When an Al atom occupying a Si lattice site paired with a B atom occupying a C lattice site in 3C-SiC (most stable geometry for each charge state) is calculated with DD-r2SCAN (remark: not checked against measurements), the defect relaxation volume for q = 0 is 8.4 Å3, the strain derivative of the formation energy in charge state 0 under tensile biaxial strain in the (001) plane is -165 meV/%, the minimum ∂E$_{form}$/∂ε over orientations, uniaxial tension along [110] with lateral relaxation, charge state 0 is -134 meV/% and the dE_f/dε for uniaxial stress ∥ [110] (ε > 0 in tension, q = 0, max. over orientations) is -41 meV/%.